Calculated properties

Within PET-OMat-S (machine-learned potential), W4Ni in No. 69 is found to have a volume of 15.1 Å³/atom.

Mg6SeS5 in P31m was studied in PET-MAD-S 1.6 (machine-learned potential), where its shear modulus (Hill average) equals 19.34 GPa, its Young's modulus (Hill average) equals 52.00 GPa, its highest zone-centre vibration of the computed cell equals 346.9 cm⁻¹, its energy of mixing from MgSe and MgS in the P63mc structure equals 1.744 meV/atom, its Poisson's ratio (Hill average) equals 0.345 and its longitudinal speed of sound in a polycrystal equals 5.970 km/s.

Within MACE-MPA-0 (machine-learned potential), SnZn3O4 in No. 8 is found to have a highest zone-centre vibration of the computed cell of 547.8 cm⁻¹.

Within rigid-ion Morse (force field), Al2SnO5 in No. 63 is found to have an elastic Debye temperature of 628.7 K.

A neutral O vacancy (next to 2 Si and 1 Sn) in SnSi3O8 in Cmmm (24-atom cell, from the pure elements) was studied in LDA, where its defect formation energy equals 5.20 eV.

GaAlAs2(11-20) in No. 156 (6.0 Å thick film) was studied in HSE06, where its ionization energy equals 5.81 eV.

A neutral P-on-Al antisite in Ga2AlP3 in P3m1 (54-atom cell) was studied in PBE, where its calculated widest gap near the Fermi level equals 0.610 eV and its calculated gap between filled and empty levels equals 0.401 eV.

Mg3Cd3SeTe5 in No. 8 was studied in r²SCAN (remark: doubtful: it includes the strain energy of another functional's geometry), where its energy of formation equals -0.85 eV/atom.

Within PBE, a substitutional Pb impurity at the In site in CuInSSe in No. 156 (1/9 substitution) is found to have a density of states within about 0.4 eV of the Fermi level of 0.185 states/eV per atom.

A freestanding sheet of Hf6S10TeSe was studied in LDA, where its electron affinity equals 5.31 eV.

Within PBE, Sc2InN3(010) in No. 71 (6.9 Å thick film) is found to have a surface energy of 0.96 J/m2.

Mg2In4SbAs in Cc was studied in WC (remark: doubtful), where its density of states within about 0.4 eV of the Fermi level equals 0.308 states/eV per atom.